{"formula": "rhombohedral AuBi2Sb", "sg": "#166", "xc": "HSE06", "calculated band gap Eg [eV]": 0.00}
{"formula": "SrGeSe3", "sg": "C2/m", "xc": "PBEsol", "remark": "without LO-TO splitting", "maximum zone-center phonon frequency (no LO-TO splitting) [cm⁻¹]": 301}
{"formula": "Hf3TiTe8", "sg": "R-3m", "xc": "vdW-DF3-opt2", "average DOS within approximately ±0.4 eV of the Fermi level [states/eV per atom]": 0.346}
{"formula": "rhombohedral Pt2Cu3Al2", "sg": "#160", "case": "(11-20)-oriented surface, 4.1 Å film", "xc": "BEEF-vdW", "average DOS within approximately ±0.2 eV of the Fermi level [states/eV per atom]": 0.673}
{"formula": "LaPtGeSi", "sg": "P21/m", "xc": "r2SCAN", "average DOS within approximately ±0.2 eV of the Fermi level [states/eV per atom]": 0.333}
{"formula": "monoclinic Ga6AlP3As4", "sg": "#8", "case": "neutral arsenic monovacancy (VAs) (site 1 of 4), 42-atom cell", "xc": "PBEsol", "remark": "doubtful", "net spin magnetization integrated over the cell [μ_B]": 0.275, "largest on-site spin moment [μ_B]": 0.035}
{"formula": "NbWS3Se", "sg": "Pm", "xc": "TM", "average DOS within approximately ±0.2 eV of the Fermi level [states/eV per atom]": 0.419}
{"formula": "orthorhombic CrIrCo2", "sg": "#63", "case": "(001)-oriented surface, 6.0 Å film", "xc": "r2SCAN", "remark": "doubtful", "net magnetization [μB per atom]": 1.02}
{"formula": "TaPd2Cu", "sg": "P4/mmm", "case": "(110) surface, 4.0 Å film", "xc": "HSE06", "electron work function [eV]": 4.39}
{"formula": "tetragonal Pd5SnGe", "sg": "#123", "xc": "HSE06", "average DOS within approximately ±0.4 eV of the Fermi level [states/eV per atom]": 0.165}
{"formula": "tetragonal MgTl2SiTe4", "sg": "#121", "xc": "r2SCAN", "cell volume per atom [Å^3/atom]": 32.4}
{"formula": "tetragonal BaPd2Au4", "sg": "#139", "case": "(101)-oriented surface, 12.9 Å film", "xc": "PBEsol", "remark": "doubtful", "average DOS within approximately ±0.2 eV of the Fermi level [states/eV per atom]": 0.367}
{"formula": "triclinic AlGe9Si2", "sg": "#1", "case": "close pair", "xc": "mBEEF", "remark": "doubtful: it includes the strain energy of another functional's geometry", "energy of the pair relative to the two isolated defects [eV]": 0.179}
{"formula": "monoclinic CuAg3Hf2P4", "sg": "#8", "xc": "r2SCAN", "calculated band gap Eg [eV]": 0.00}
{"formula": "cubic Hf4Ta4Mn3Ru5", "sg": "#215", "xc": "PBEsol", "cell volume per atom [Å^3/atom]": 15.4}
{"formula": "tetragonal Sc3Co2Zn", "sg": "#123", "xc": "PBEsol", "average DOS within approximately ±0.2 eV of the Fermi level [states/eV per atom]": 0.591}
{"formula": "Co2NiAu6Ga6", "sg": "R3", "xc": "PBEsol", "average DOS within approximately ±0.4 eV of the Fermi level [states/eV per atom]": 0.617, "alloy formation enthalpy from the P3m1 parent compounds CoAu2Ga2 and NiAu2Ga2 [meV atom⁻¹]": -0.565}
{"formula": "KGaSe2", "sg": "C2/c", "xc": "PBEsol", "calculated minimum vertical band gap [eV]": 2.352}
{"formula": "monoclinic CdHgMg4S4Se2", "sg": "#6", "xc": "WC", "average electron effective mass [mₑ]": 0.15}
{"formula": "SnGe3C2", "sg": "P3m1", "case": "(11-20) surface, 5.4 Å film", "xc": "r²SCAN+D3(BJ)+SOC", "electron work function [eV]": 4.64}
{"formula": "rhombohedral VFe4AlSi2", "sg": "#166", "case": "(11-20)-oriented surface, 7.8 Å film", "xc": "PET-OMat-S (machine-learned potential)", "specific surface energy [J/m2]": 2.33}
{"formula": "tetragonal Nb5Se4", "sg": "#87", "xc": "r²SCAN+rVV10", "average DOS within approximately ±0.4 eV of the Fermi level [states/eV per atom]": 0.524}
{"formula": "trigonal La3AuGa3Ge2", "sg": "#157", "case": "mercury at the gold position (HgAu), 1 in 6", "xc": "r2SCAN", "average DOS within approximately ±0.4 eV of the Fermi level [states/eV per atom]": 0.456}
{"formula": "cubic Au12Ge", "sg": "#204", "case": "palladium at the gold position (PdAu), 1 in 24", "xc": "HSE06", "substitution energy [eV]": -0.61}
{"formula": "trigonal Hf2SnSe4Te2", "sg": "#156", "case": "zirconium at the hafnium position (ZrHf) (next to 3 Se and 3 Te), 1 in 8", "xc": "rVV10", "average DOS within approximately ±0.4 eV of the Fermi level [states/eV per atom]": 0.288}
{"formula": "monoclinic BaPbZr2O6", "sg": "#8", "case": "hydrogen at the oxygen position (HO) (site 4 of 4), 1 in 18", "xc": "HSE06", "calculated width of the largest electronic gap close to EF [eV]": 3.472, "calculated HOMO-LUMO gap [eV]": 0.000}
{"formula": "orthorhombic Rb2LiAsO4", "sg": "#36", "case": "fluorine at the oxygen position (FO) (site 3 of 3), 1 in 24", "xc": "TM", "net spin magnetization integrated over the cell [μ_B]": 1, "largest on-site spin moment [μ_B]": 0.223}
{"formula": "monoclinic K2CaSn2S4", "sg": "#12", "xc": "r2SCAN", "orientationally averaged effective hole mass (harmonic average) [mₑ]": 0.817}
{"formula": "hexagonal V4AuC2S", "sg": "#187", "case": "iron at the vanadium position (Fe_V) (site 2 of 2), 1 in 16", "xc": "PBEsol", "average DOS within approximately ±0.4 eV of the Fermi level [states/eV per atom]": 0.709}
{"formula": "AuCu4Ag2In2", "sg": "C2/m", "xc": "r2SCAN", "average distance from Ag to its 12 nearest neighbors [Å]": 2.838, "average distance from Cu to its 12 nearest neighbors [Å]": 2.817}
{"formula": "RaO", "sg": "Fm-3m", "case": "Y substituting for Ra, 1 in 16", "xc": "MS-B86bl", "remark": "doubtful: it includes the strain energy of another functional's geometry", "substitution energy [eV]": -0.84}
{"formula": "scheelite-type BaMoO4", "case": "cerium at the barium position (CeBa), 1 in 4", "xc": "OFR2", "calculated width of the largest electronic gap close to EF [eV]": 3.424, "calculated HOMO-LUMO gap [eV]": 0.000, "measured": "undoped BaMoO4 (scheelite, I41/a): optical gap = 4.5 eV (powder, ball-milled 5 h at 500 rpm, crystallite size 24 nm, UV-Vis absorption)"}